According to DFT-HSE06, rhombohedral CdSeTe₄Zn₄ [#160] (-1.2% biaxial strain in the (10-10) plane) has a strain normal to the (10-10) plane of 0.990 %.

At the PET-OMAD-S (machine-learned potential) level, tetragonal MoTa₄W₅ [#123] shows an elastic constant C44 of 72.39 GPa, a Poisson's ratio (Hill average) of 0.361, a longitudinal speed of sound in a polycrystal of 4.387 km/s, a transverse speed of sound in a polycrystal of 2.046 km/s and an elastic Debye temperature of 270.4 K.